Calculated properties

compound & system & theory & remark & transition-state energy relative to the gas-phase reactant [eV] \\
\hline
the reaction HCOOH* → HCOO* + H* on Mo(110) precovered with 5.3 Cl per nm² & 1.12 nm² cell & rev-vdW-DF2 & this method missed its lab check on clean surfaces' barriers; the barrier may be too high, as the path starts above the reactants' lowest state; the layer rearranges into a higher form than its reference, and a lower one may exist; any barrier to entering the layer is left out & -0.45 \\